DFT results

Q: What does r2SCAN+rVV10 give for the reaction [C2H5O]* + HfCl4 → Cl* + [C2H5O]HfCl3 at a full inhibitor layer of ethanol (bound by EtOH + OH* → C2H5O* + H2O; 5.9 per nm²), less one molecule per cell, on a-HfO2 (6.7 OH/nm²) (1.19 nm² supercell) (remark: not checked against measurements; one patch of a glass that a learned potential made; the separated products may be too high)?
A: The reaction energy (from the separated reactants to the separated products) is -0.43 eV.

Task: estimate the r2SCAN-D4/SMD//B3LYP-D4 with no outer waters result for the aqueous conversion of [Bi(H2PO4)(H2O)7]²⁺ (square antiprismatic, singlet, ligand bound by 1 phosphoryl O, protonated at phosphoryl O ×2) to [Bi(H2PO4)(H2O)5]²⁺ (pentagonal pyramidal, singlet, ligand bound by 1 phosphoryl O, protonated at phosphoryl O ×2) (balanced by liquid water; ligand, in any protonation state: phosphate) (remark: not checked against measurements).
Answer: standard Gibbs energy change at 25 °C 10.9 kJ/mol

Task: estimate the PBEsol ΔSCF on r2SCAN+rVV10 geometries result for a surface O atom (bonded to H and Ga, and to Mo of the adsorbate; 0.4 Å below the adsorbate-free surface's top heavy atom; one of 2 alike) beside the adsorbed product of the step O-H* + MoO2Cl2 → O-MoO2Cl* + HCl on hydroxylated β-Ga2O3(010), with 5.8 terminal OH and 5.8 bridging OH per nm² (coverage 0.73 per nm²) (remark: its lab check passed, but had no case like this; the product may have lower forms).
Answer: core-level O 1s binding energy (from the vacuum level of the adsorbate-free surface, calibrated to one measured line) 537.02 eV and core-level O 1s binding-energy shift (relative to the substrate's own line) 1.25 eV

Task: estimate the optB88-vdW//rev-vdW-DF2 result for the surface reaction TiCl4* + AlH3* → AlH3Cl* + TiCl3* on the Al-terminated γ-TiAl(110) surface (remark: this method puts whole depositions too far uphill; a bond is so stretched that an adsorbate may be little more than its pieces).
Answer: reaction energy (each species adsorbed separately) -0.14 eV

Q: What does HSE06 on r2SCAN geometries give for an O atom (neighbours Ga at 2.02 Å (which has 4 O), Zn at 2.03 Å (4 O), In at 2.14 Å (5 O), In at 2.15 Å (5 O); 2.39 Å from the defect) at an O vacancy (charge 0; the missing O was bonded to 1 In, 1 Ga and 2 Zn; nearest metals Ga at 1.7 Å, In at 1.8 Å, Zn at 1.9 Å, Zn at 2.8 Å and Zn at 2.9 Å) in amorphous In-Ga-Zn oxide (In:Ga:Zn = 5:1:6) (remark: such values missed their lab check; a learned potential made the glass)?
A: The quadrupole coupling C_Q of ¹⁷O is 2.50 MHz and the field-gradient asymmetry η is 0.79.

Task: estimate the r2SCAN+rVV10 result for the reaction [C4H9O]* + Ru(tmm)(CO)3 → [C4H9O]Ru(tmm)(CO)2* + CO (Ru(tmm)(CO)3 = tricarbonyl(trimethylenemethane)ruthenium) at a full inhibitor layer of butanal (bound by butanal + H* → C4H9O*; 3.0 per nm²) on hydroxylated m-ZrO2(-111) with 4.5 bridging OH/nm² (1.33 nm² supercell) (remark: not checked against measurements; the separated products may be too high).
Answer: reaction energy (from the separated reactants to the separated products) 1.41 eV

Task: estimate the rev-vdW-DF2 result for the reaction Ni(tmeda)Cl2* + Si* → Ni(tmeda)Cl* + SiCl* on Si-terminated NiSi2(111) (tmeda: tetramethylethylenediamine) (remark: this method missed its lab check; further bonds break past the saddle).
Answer: activation barrier from the separately adsorbed reactants 0.72 eV

Task: estimate the LAK + defect scattering theory result for Ir vacancy in Al3Ir (P63/mmc) (remark: not checked against measurements; the lattice has imaginary phonons in one or more functionals; may not be converged with the cell's size).
Answer: residual resistivity in the dilute limit (averaged over directions) 29.9 μΩ cm per at.%

Task: estimate the ωB97X-D3(BJ) result for gaseous AsH2(NMe2) (name: (dimethylamino)arsine).
Answer: Hirshfeld charge on the As atom 0.17 e, least positive Hirshfeld charge on one lone H on the central As -0.04 e, most positive Hirshfeld charge on one lone H on the central As -0.02 e and Hirshfeld charge on the dimethylamido ligand -0.12 e

Q: What does optB88-vdW//rev-vdW-DF2 give for Hf(N(CH3)2)2(NH2) adsorbed on Hf/N-terminated HfN(100) (remark: the same calculation in rev-vdW-DF2 missed its lab check; the program warned about an electronic state)?
A: The formation energy (against Hf(s), CH4(g), NH3(g) and H2(g)) is -0.59 eV.

Task: estimate the HSE06 on r2SCAN geometries result for a Zn atom (bonded to 4 O; 3.24 Å from the defect) at an O vacancy holding one H (charge +1; as H on metal; the missing O was bonded to 1 In and 3 Zn; nearest metals In at 2.0 Å, Zn at 2.1 Å, Zn at 2.2 Å, Zn at 2.7 Å and Zn at 3.2 Å) in a-InGaZnO (In:Ga:Zn = 3:1:1) (remark: such values missed their lab check; a learned potential made the glass).
Answer: quadrupole coupling C_Q of ⁶⁷Zn -18.0 MHz

Task: estimate the rev-vdW-DF2 result for SiHCH3 adspecies on the Si termination of TaSi2(10-12) (remark: this method missed its lab check; the surface itself rearranges).
Answer: formation energy (against CH4(g), SiH4(g) and H2(g)) -0.80 eV